compound & symmetry & theory & net magnetization [μ_B/atom] \\
\hline
RbAgMnBr₆ & P312 & r²SCAN+U+rVV10 & 0.33 \\